Within PET-OMat-S (machine-learned potential), tetragonal CoNiSi2 (P4/mmm) (-3.6% (100) biaxial strain, out-of-plane dimension fixed) is found to have a lowest ω_opt(Γ) (< 0 if imaginary) of 145.7 cm^-1. Within PET-OMat-S (machine-learned potential), CdPbSSe (R3m) is found to have a lowest ω_opt(Γ) (< 0 if imaginary) of 24.61 cm^-1. monoclinic ZrS3 (P21/m) ((001) biaxial strain, ε = +1%) was studied in rVV10, where its lowest ω_opt(Γ) (< 0 if imaginary) equals 76.06 cm^-1. trigonal NiZnSn2 (P-3m1) ((0001) biaxial strain, ε = -3%) was studied in DFT-LDA, where its lowest ω_opt(Γ) (< 0 if imaginary) equals 149.3 cm^-1. Within PET-OMAD-S (machine-learned potential), tetragonal BaN2 (I4/mmm) is found to have a lowest ω_opt(Γ) (< 0 if imaginary) of 218.6 cm^-1. Within DFT (PBE), tetragonal MoAl2 (I4/mmm) is found to have a lowest ω_opt(Γ) (< 0 if imaginary) of 241.6 cm^-1. hcp Mg (P63/mmc) ((10-10) biaxial strain, ε = +3%) was studied in r2SCAN meta-GGA, where its lowest ω_opt(Γ) (< 0 if imaginary) equals 116.5 cm^-1. Within PET-OMat-S (machine-learned potential), tetragonal TaCrC2 (P4/mmm) is found to have a lowest ω_opt(Γ) (< 0 if imaginary) of 108.8 cm^-1. Within r2SCAN+D3(BJ), tausonite (SrTiO3) is found to have a lowest ω_opt(Γ) (< 0 if imaginary) of -50.13 cm^-1. Within DFT (PBE), trigonal Al2PSb (P3m1) (under an applied pressure of 3 GPa) is found to have a lowest ω_opt(Γ) (< 0 if imaginary) of 64.94 cm^-1. Within MACE-MPA-0 (machine-learned potential), chalcopyrite CuGaSe2 (uniaxial [110] strain of +0.5%) is found to have a lowest ω_opt(Γ) (< 0 if imaginary) of 64.31 cm^-1. Within DFT-LDA, rhombohedral Al2AsSb (R3m) ((10-10) biaxial strain, ε = +2.4%) is found to have a lowest ω_opt(Γ) (< 0 if imaginary) of 62.98 cm^-1. hcp Y (P63/mmc) (+2.4% biaxial strain in the (0001) plane, other dimensions held) was studied in MEAM (force field), where its lowest ω_opt(Γ) (< 0 if imaginary) equals 96.84 cm^-1. rhombohedral BiSbS3 (R3m) was studied in PBE+D3(BJ), where its lowest ω_opt(Γ) (< 0 if imaginary) equals 49.49 cm^-1. Within DFT (PBEsol), tetragonal PbSnZr2O6 (P4/mmm) is found to have a lowest ω_opt(Γ) (< 0 if imaginary) of -167.5 cm^-1. galena (PbS) (Fm-3m) (+2.4% shear strain between [001] and [110]) was studied in optB86b-vdW, where its lowest ω_opt(Γ) (< 0 if imaginary) equals 75.81 cm^-1. wurtzite InN was studied in DFT (PBEsol), where its lowest ω_opt(Γ) (< 0 if imaginary) equals 83.47 cm^-1. VFe2Al (Fm-3m) was studied in DFT (PBEsol), where its lowest ω_opt(Γ) (< 0 if imaginary) equals 236.1 cm^-1. trigonal CdZnTe2 (P3m1) (+3% (0001) biaxial strain, out-of-plane dimension fixed) was studied in PET-OMAD-S (machine-learned potential), where its lowest ω_opt(Γ) (< 0 if imaginary) equals 36.77 cm^-1. tetragonal LaAlGa2S6 (P4/mmm) was studied in SevenNet-l3i5 (machine-learned potential), where its lowest ω_opt(Γ) (< 0 if imaginary) equals -163.0 cm^-1. rhombohedral Zn3InScO6 (R3m) was studied in SevenNet-0 (machine-learned potential), where its lowest ω_opt(Γ) (< 0 if imaginary) equals 52.50 cm^-1. Within DFT (PBE), Sn2N2S (P63/mmc) is found to have a lowest ω_opt(Γ) (< 0 if imaginary) of -71.76 cm^-1. Within SevenNet-0 (machine-learned potential), monoclinic TaSi5C3Ge3 (Cm) is found to have a lowest ω_opt(Γ) (< 0 if imaginary) of 66.86 cm^-1. Within MACE-MPA-0 (machine-learned potential), rhombohedral MnBO3 (R-3) is found to have a lowest ω_opt(Γ) (< 0 if imaginary) of 180.2 cm^-1. hexagonal La2NiP2Se (P-6m2) was studied in MACE-MPA-0 (machine-learned potential), where its lowest ω_opt(Γ) (< 0 if imaginary) equals -86.97 cm^-1. Within PET-MAD-S 1.6 (machine-learned potential), omega-Zr (P6/mmm) is found to have a lowest ω_opt(Γ) (< 0 if imaginary) of 110.6 cm^-1. orthorhombic In3PAs2 (Imm2) was studied in SevenNet-0 (machine-learned potential), where its lowest ω_opt(Γ) (< 0 if imaginary) equals 57.19 cm^-1. Within PET-OMAD-S (machine-learned potential), tetragonal In2PAs (P-4m2) (+3.6% shear deformation between [110] and [001]) is found to have a lowest ω_opt(Γ) (< 0 if imaginary) of 57.01 cm^-1. An ultrathin sheet of InGaSe2 (uniaxial ΔL/L_0 = +1.6% along the in-plane direction orthogonal to a shortest lattice vector) was studied in PET-OMat-S (machine-learned potential), where its lowest ω_opt(Γ) (< 0 if imaginary) equals 41.98 cm^-1. Within DFT (PBEsol), orthorhombic In2GaP3 (Imm2) (+4.5% shear deformation between [010] and [001]) is found to have a lowest ω_opt(Γ) (< 0 if imaginary) of 66.04 cm^-1. Within PET-MAD-S 1.6 (machine-learned potential), tetragonal Mg5Cd3S8 (P-42m) is found to have a lowest ω_opt(Γ) (< 0 if imaginary) of 55.71 cm^-1. tetragonal BaCaF2Cl2 (P4mm) (uniaxial ε_[001] = +1.6%, ε_⊥ = 0) was studied in DFT-LDA, where its lowest ω_opt(Γ) (< 0 if imaginary) equals 100.5 cm^-1, its ε_∞ (isotropic average) equals 3.205, its orientationally averaged refractive index in the long-wavelength limit equals 1.790 and its optical birefringence (extraordinary minus ordinary) equals -0.022.